Calculations on the reaction Ru(cymene)(chd)* → Ru(cyclo[C(CH(CH3)2)CHCHC(CH2)CHCH])(chd)* + H* on Ru(0001) precovered with 5.7 NH per nm² (1.59 nm² cell, chd: 1,3-cyclohexadiene, cymene: p-cymene) with harmonic transition-state theory on rev-vdW-DF2 (remark: this method missed its lab check on clean surfaces' barriers; may be too fast, as any rise to the separated fragments isn't counted) yield a log10 of the forward rate constant in s⁻¹ at 200 °C of 6.8, a log10 of the forward rate constant in s⁻¹ at 300 °C of 7.7 and a log10 of the forward rate constant in s⁻¹ at 400 °C of 8.3.
Calculations on the reaction Mo((CH3)3CN)2(N(CH3)2)2* → Mo((CH3)3CN)2(N(CH3)2)* + N(CH3)2* on Mo(111) with harmonic transition-state theory on rev-vdW-DF2 (remark: this method missed its lab check on barriers) yield a log10 of the forward rate constant in s⁻¹ at 200 °C of 10.6, a log10 of the forward rate constant in s⁻¹ at 300 °C of 11.0, a log10 of the forward rate constant in s⁻¹ at 400 °C of 11.3, a log₁₀(k_−1/s⁻¹), reverse step, per site with θ = 1 for each reacting adsorbate, T = 300 °C of -6.3 and a log10 of the probability of reaction per surface impingement from the gas at 300 °C of 0.0.